DFT results

Calculations on the Si-Si cleavage reaction between F⁻(aq) and the SiH2F-SiH3 cluster model of silicon (3 additional explicit H₂O, etchant at 1 mol L⁻¹, associative reaction path) with ωB97M-V/SMD//B3LYP-D4 (remark: this method missed its lab check; rough, as its top isn't a saddle) yield a ΔE‡_elec(gas) contribution to ΔG‡ (25 °C) of 48.1 kJ mol⁻¹, a solvation contribution to the Gibbs free energy of activation (implicit solvent, 25 °C) of 20.5 kJ mol⁻¹, a thermal enthalpy term in the activation free energy at 25 °C of 0.2 kJ mol⁻¹ and a contribution of the entropy of activation to ΔG‡ at 25 °C (−TΔS‡) of -2.2 kJ mol⁻¹.
Calculations on the cleavage of the Ge–Si bond by aqueous HF2⁻ in the GeH2(SiH3)-SiH3 cluster model of SiGe (with 2 extra water molecules treated explicitly, 1 mol L⁻¹ etchant, direct pathway involving no adduct) with ωB97M-V/SMD//B3LYP-D4 (remark: this method missed its lab check; ωB97M-V's barriers for Ge and SiGe are far above those from measured etch rates) yield a ΔE‡_elec(gas) contribution to ΔG‡ (25 °C) of 73.0 kJ mol⁻¹, a solvation contribution to the Gibbs free energy of activation (implicit solvent, 25 °C) of 43.7 kJ mol⁻¹, a vibrational zero-point term in the activation Gibbs energy at T = 25 °C of -5.8 kJ mol⁻¹, a thermal enthalpy term in the activation free energy at 25 °C of 4.3 kJ mol⁻¹ and a contribution of the entropy of activation to ΔG‡ at 25 °C (−TΔS‡) of 40.3 kJ mol⁻¹.
Calculations on HF-mediated Si–Ge bond scission in the SiGe model cluster Si(GeH3)(OH)2-GeH3 in water (no further explicit solvent waters, etchant at 1 M, direct pathway, no adduct) with ωB97M-V/SMD//B3LYP-D4 (remark: this method missed its lab check; ωB97M-V's barriers for Ge and SiGe are far above those from measured etch rates) yield a ΔE‡_elec(gas) contribution to ΔG‡ (25 °C) of 122.9 kJ mol⁻¹, a solvation contribution to the Gibbs free energy of activation (implicit solvent, 25 °C) of 3.5 kJ mol⁻¹, a vibrational zero-point term in the activation Gibbs energy at T = 25 °C of -1.6 kJ mol⁻¹, a thermal enthalpy term in the activation free energy at 25 °C of -3.1 kJ mol⁻¹ and a contribution of the entropy of activation to ΔG‡ at 25 °C (−TΔS‡) of 34.9 kJ mol⁻¹.
With ωB97M-V/SMD//B3LYP-D4, we obtain for the breaking of the Ge-Si bond in a cluster model of SiGe, GeH2(SiH3)-SiH3, on reaction with F⁻ in the aqueous phase (with 6 extra water molecules treated explicitly, 1 mol L⁻¹ etchant, direct pathway involving no adduct) (remark: this method missed its lab check; rough, as its top isn't a saddle; ωB97M-V's barriers for Ge and SiGe are far above those from measured etch rates) a ΔE‡_elec(gas) contribution to ΔG‡ (25 °C) of 110.6 kJ mol⁻¹, a solvation contribution to the Gibbs free energy of activation (implicit solvent, 25 °C) of 9.6 kJ mol⁻¹, a vibrational zero-point term in the activation Gibbs energy at T = 25 °C of -5.0 kJ mol⁻¹, a thermal enthalpy term in the activation free energy at 25 °C of 5.7 kJ mol⁻¹ and a contribution of the entropy of activation to ΔG‡ at 25 °C (−TΔS‡) of 40.2 kJ mol⁻¹.